Calculated properties

## reaction RhCl3(g) + Si2Cl6(g) → Rh(SiCl3)Cl2(g) + SiCl4(g)
ωB97X-D3(BJ) results
remark: a ground state's spin is unsure
distance between the newly bonded Rh and Si atoms in the first product: 2.22 angstrom
Mayer bond order between the newly bonded Rh and Si atoms in the first product: 1.08
Hirshfeld atomic charge of rhodium in product 1: 0.35 e